1. Sr2Pt4GaSb3 (P-4m2): DFT (r2SCAN) ΔHf -0.88 eV per atom
2. SrLaCuSe2S (Cmcm): r²SCAN+rVV10 Pugh's ratio B/G 1.97, longitudinal speed of sound 4.12 km s⁻¹, S-wave velocity VS 2.26 km s⁻¹, mean sound velocity vm 2.52 km s⁻¹, ΘD 258 K, κ_min 0.57 W/(m K)
3. FeSeO4 (Pmn21): r²SCAN+U mh* along a 23 mₑ, hole effective mass along the c axis 25 mₑ
4. Ag2Sc2NpS6 (C2/m): DFT (r2SCAN) theoretical direct band gap 1.32 eV, bandgap calculated with spin–orbit coupling (SOC) 1.17 eV
5. C14H20CoN10O8 (P-1): r²SCAN+rVV10 conduction-band density-of-states effective mass 13 mₑ, effective density of states in the conduction band at 300 K 1.2e+21 cm⁻³, separation between the lowest conduction band and the next one of the same spin 0.63 eV, energy offset to the CBM of the other spin channel 0.67 eV, density-of-states mass md* for holes 11 mₑ, valence band effective density of states Nv at 300 K 9.2e+20 cm⁻³
6. ScRuIrSn (F-43m, cubic): DFT (r2SCAN) reflectance (λ = 450 nm) 43 %, reflectance (λ = 550 nm) 47 %, reflectance (λ = 633 nm) 53 %, reflectance (λ = 650 nm) 53 %
7. LaHP2O7·3H2O (Aea2, orthorhombic): hybrid DFT (HSE06) theoretical band gap 7.15 eV
8. C14H8Cl2N2O (P-1): r²SCAN+rVV10 shifted to the HSE06 gap refractive index at 589 nm in a direction 27° from the a axis 1.55, refractive index at 589 nm for light polarized at 13° to b 2.05, refractive index (589 nm, 16° from c) 2.22
9. Re3N (P-6m2, hexagonal): DFT (r2SCAN) interband contribution to ε2 at 3 eV 20, interband contribution to ε2 at 5 eV 22
10. Mg2CoWO6 (P2_1/c, monoclinic): r²SCAN+U Pugh's ratio B/G 2.07, longitudinal speed of sound 6.44 km s⁻¹, S-wave velocity VS 3.49 km s⁻¹, mean sound velocity vm 3.89 km s⁻¹, ΘD 533 K, κ_min 1.6 W/(m K)
11. RbLaSiSe4 (P2_1, monoclinic): r²SCAN+rVV10 minimum silicon–selenium bond distance d_min 2.24 angstrom, minimum lanthanum–selenium bond distance d_min 3.03 angstrom, minimum rubidium–selenium bond distance d_min 3.45 angstrom
12. ScMg2Au3 (P4/mmm): DFT (r2SCAN) ρλ along the worst axis 12.7 ×10⁻¹⁶ Ω m²